Computed values

NbAu₃Se₄ (P4̄3m) by PET-OMAD-S (machine-learned potential) => average volume per atom 27.5 A^3/atom
rock-salt silver(I) chloride(001) surface (Fm3̄m), 11.2-Å-thick slab by HSE06@PBE => calculated band gap E_g 2.61 eV; vs measured: bulk AgCl (rock-salt, Fm-3m): band gap 3.2 eV (300 K, indirect)
half-Heusler NiLuSb(110) surface (F4̄3m), 4.4-Å-thick slab by r²SCAN => ionization energy 3.52 eV
Li3Zn (Fm-3m), As substituting for Zn, 1 in 8 by PBEsol => density of electronic states g(E) within roughly 0.4 eV on either side of the Fermi level 0.384 states/eV per atom
rhombohedral aluminium carbide(112̄0) surface, 6.7-Å-thick slab by r²SCAN => ionization energy 4.89 eV
BiI (P-1), Te substituting for I (site 4 of 4), 1 in 16 by PBE+D3(BJ) => unit cell dimension a 4.387 Å, lattice parameter b 7.416 Å, cell parameter along the c axis 19.87 Å, average distance from the dopant site to its 2 nearest neighbors 2.995 Å, ΔV/V (per-atom volumes) -1.333 %
2H-copper(I) gallium oxide by PBE => unit cell dimension a 3.022 Å, cell parameter along the c axis 11.57 Å
SnGe₂N₄ (Imma) by PBEsol => unit cell dimension a 6.011 Å, lattice parameter b 6.050 Å, cell parameter along the c axis 8.501 Å
4H-elemental silver(0001) surface, 11.8-Å-thick slab by PBE => surface energy γ 0.84 J/m^2; vs measured: Ag (Fm-3m): mean surface energy 1.14 J/m² (crystal-vapor)
CuTi, film with its surfaces parallel to the (001) planes, roughly 12 angstroms thick by PBEsol => E_vac − E_F 3.29 eV
Si₃Ge₂Sn(112̄0) surface (P3m1), 4.0 Å layer with hydrogen surface passivation by PBEsol => ionization energy 4.97 eV
Zr5Al2C3 (R-3m), neutral Al-on-Zr antisite (site 1 of 3), 30-atom cell, from the pure elements by PBEsol => formation enthalpy 3.66 eV
Ga₄CdMgO₈ (F4̄3m), neutral point defect Cd_Ga, 28-atom simulation cell by r²SCAN => highest spin moment of any atom 0.115 μ_B
NbTaN₂ (P6̄m2) by vdW-DF-cx => calculated band gap E_g 0.00 eV
HfSSe (P3m1), sheet, 2 layers by LDA (remark: doubtful) => electron affinity χ 5.49 eV
ZrHf₃N₄ (Imm2), point defect Bi_Hf (site 2 of 2), 16.7% Bi substitution by PBEsol => density of electronic states g(E) within roughly 0.4 eV on either side of the Fermi level 0.272 states/eV per atom
BaNCSCl(010) surface (P2₁/m), 9.1-Å-thick slab by PBEsol => electron affinity χ 1.76 eV
Cu2IrOsO6 (R-3) by PBE+U (remark: doubtful: it includes the strain energy of another functional's geometry) => ΔE_mix vs. R3̄c CuOsO₃ and R3̄c CuIrO₃ -17.55 meV/atom
Cd₅MgS₃Te₃ (Pm) by PBE => unit cell dimension a 7.624 Å, lattice parameter b 4.417 Å, cell parameter along the c axis 10.76 Å
Ga₃N₂P (P3m1) by PBEsol => density of electronic states g(E) within roughly 0.4 eV on either side of the Fermi level 0.061 states/eV per atom
B2 HgLa(110) surface, 8.3-Å-thick slab by r²SCAN => density of electronic states g(E) within roughly 0.2 eV on either side of the Fermi level 1.051 states/eV per atom
lutetium nickel borocarbide (LuNi₂B₂C) (I4/mmm), (100) surface, 5.1-Å-thick slab by PET-MAD-S 1.6 (machine-learned potential) => surface energy γ 2.44 J/m^2
orthorhombic NiTiSi(001) surface (Pnma), 7.0-Å-thick slab by PBEsol => avg. NN distance r_NN 2.369 Å, slab thickness d between the centres of the outermost atoms 5.646 Å, smallest interatomic separation 2.251 Å
CrPAs (C2/m), (100) surface, 7.3 Å film by SevenNet-0 (machine-learned potential) => surface energy γ 1.02 J/m^2